compound  symmetry  system  method  calculated band gap [eV]
Hf4SSe6Te  Pm  -1.2% biaxial strain in the (001) plane  DFT (PBEsol)  0.00